DFT results

Within r2SCAN meta-GGA, cesium rubidium scandium fluoride (CsRbScF5) (space group Pmmm) is found to have an E_f of -3.7 eV/atom. Within r2SCAN meta-GGA, the La-Au compound LaAu2 (space group P-62m) (NM calculation) is found to have an E_f of -0.9 eV/atom.